Computed values

When Ru(PF3)2(ads) on RuAl(110) with Al/Ru termination is calculated with rev-vdW-DF2 (remark: a pose with a barely broken bond is lower; some starts fell apart, so it may be short-lived), the shortest Ru(adsorbate)–Ru(surface) bond length is 2.39 Å, the shortest adsorbate-to-substrate Ru–Al bond distance is 2.46 Å, the shortest adsorbate-to-substrate P–Ru bond distance is 2.17 Å, the longest intra-adsorbate Ru-P bond length is 2.92 Å and the longest intra-adsorbate F-P bond length is 1.63 Å.
We ran rev-vdW-DF2 on RuF5 adsorbed on Ru(0001) with an F precoverage of 11.8 nm⁻² (surface cell area 1.02 nm²) (remark: an adsorbed state may be short-lived) and found that its shortest Ru(adsorbate)–Ru(surface) bond length is 2.49 Å, its shortest adsorbate-to-substrate F–Ru bond distance is 2.07 Å and its longest intra-adsorbate Ru-F bond length is 2.01 Å.